Computed values

- CHC(O)NC* → CNCO* + CH* on Ru(10-15): r2SCAN+rVV10//rev-vdW-DF2 (remark: not checked against measurements) energy of reaction with all species adsorbed separately -0.43 eV
- fivefold site of GaF₃(01-12), ligand transfer F* + SiHCl(CH3)2 → Cl* + SiHF(CH3)2, which hands Cl to a top Ga atom (originally bonded to 5 F), 2.01 nm² cell: ωB97M-V//r2SCAN+rVV10 (remark: not checked against measurements; the ligand ends on another atom) overall reaction energy, separated reactants to separated products -0.64 eV, E_des of the gaseous product 0.76 eV
- SiICH₃* dissociation to CH₃* + SiI* on NbSi₂(10-12)-Si: r2SCAN+rVV10//rev-vdW-DF2 (remark: not checked against measurements; a pose with a barely broken bond is lower) energy of reaction with all species adsorbed separately -0.58 eV
- bare Pt(111), reaction MoO2Cl2 → MoO2Cl* + Cl* at a full inhibitor layer of 3-hexyne (bound by hexyne → C6H9* + ½ H2; 3.0 per nm²), less one molecule per cell,, 1.67 nm² cell: rev-vdW-DF2//r2SCAN+rVV10 (remark: not checked against measurements) ΔE_rxn (separated reactants → adsorbed products) -1.13 eV
- BH₂* → BH* + H* on Rh(211): RPBE//rev-vdW-DF2 (remark: not checked against measurements) energy of reaction with all species adsorbed separately -0.35 eV
- amorphous SiO₂ with a surface concentration of 1.4 free –OH sites/nm², etch step (*O)3Si(OH) + HF(g) + HF(g) → (*O)2SiF(OH) + *OH + HF(g) (HF breaking the Si-O back bond, with a second HF as the proton's relay), at the Si that starts bonded to O at 1.62, O at 1.63, O at 1.65 and O at 1.66 Å, whose 1.66 Å bond breaks, 1.45 nm² cell: HSE06-D3(BJ)//r2SCAN+rVV10 with a ωB97M-V cluster correction (remark: not checked against measurements; one patch of a glass that a learned potential made; one site of one small amorphous model; the surface is metastable, as it has a lower form) overall reaction energy (isolated reactants to isolated products) -2.01 eV, ΔE (separated reactants → adsorbed products) -2.46 eV, desorption energy of the gas-phase product 0.45 eV
- reaction Al(N(CH3)2)(CH3)2* → Al(N(CH3)2)(CH3)* + CH3* on Mo(111): r2SCAN+rVV10//rev-vdW-DF2 (remark: this method puts whole depositions too far uphill) energy of reaction with all species adsorbed separately 0.03 eV
- *CH₃CH₂CH → *CH₃CH₂C + *H on theta-CuAl₂(001) (Al-terminated): rev-vdW-DF2 (remark: not checked against measurements) energy of reaction with all species adsorbed separately 0.39 eV